First-principles data

Formula & Space group & Theory & Result & experiment \\
\hline
PCl5 & I4/m & r²SCAN+D4 & formation energy -0.8 eV/atom & PCl5 (P4/n): formation enthalpy = -106 kcal/mol (relative to white phosphorus) \\
orthorhombic ferrosoferric oxide & Imma & r²SCAN+U+rVV10 & largest local moment 3.95 μ_B; saturation magnetization 0.62 T; energy of the lowest non-ferromagnetic order relative to the ferromagnetic state -197 meV per magnetic atom & Fe3O4 (Fd-3m): ordered moment = 3.82 μB (for Fe, A site, polarized neutron diffraction); Fe3O4 (magnetite, Fd-3m): saturation magnetisation = 0.603 T (298 K) \\
orthorhombic KBF$_2$(OH)$_2$ & P2$_1$2$_1$2$_1$ & r²SCAN+rVV10 & formation energy -2.3 eV/atom & - \\
tetragonal chromium dioxide & I-42d & r²SCAN+U & largest local moment 1.65 μ_B; saturation magnetization 0.46 T; magnitude of the spin polarization at the Fermi level 100 %; energy of the lowest non-ferromagnetic order relative to the ferromagnetic state 22 meV per magnetic atom & CrO2 (rutile, P42/mnm): saturation magnetisation = 0.616 T \\